First-principles data

crystal, symmetry, case, method, electron affinity (EA) [eV]
orthorhombic silicon diphosphide, Pnma, "2D sheet, 2 ML", EV93, 3.86
CuRbO₂, C2/c, "(100)-oriented surface, 6.4 Å slab", PBEsol, 1.78